{"compound": "C44H22F4N4", "space_group": "P-1", "method": "r2SCAN + SOC", "spin-orbit-induced spin splitting in the valence band [meV]": 0.00, "spin-splitting parameter α of the valence band [eV Å]": 0.00, "SOC-induced conduction-band spin splitting [meV]": 0.00, "conduction-band spin-splitting coefficient α [eV Å]": 0.00}
{"compound": "Au1 Ba1 S1 Te2 Y1", "space_group": "Cmcm, no. 63", "method": "r2SCAN + SOC", "spin-orbit-induced spin splitting in the valence band [meV]": 0.00, "spin-splitting parameter α of the valence band [eV Å]": 0.00, "SOC-induced conduction-band spin splitting [meV]": 0.00, "conduction-band spin-splitting coefficient α [eV Å]": 0.00}
{"compound": "orthoenstatite-type MgGeO3", "method": "r2SCAN + SOC", "spin-orbit-induced spin splitting in the valence band [meV]": 0.00, "spin-splitting parameter α of the valence band [eV Å]": 0.00, "SOC-induced conduction-band spin splitting [meV]": 0.00, "conduction-band spin-splitting coefficient α [eV Å]": 0.00}
{"compound": "Ag2 Ba1 Mg1 O8 V2", "space_group": "P-3, no. 147", "method": "r2SCAN + SOC", "spin-orbit-induced spin splitting in the valence band [meV]": 0.00, "spin-splitting parameter α of the valence band [eV Å]": 0.00, "SOC-induced conduction-band spin splitting [meV]": 0.00, "conduction-band spin-splitting coefficient α [eV Å]": 0.00}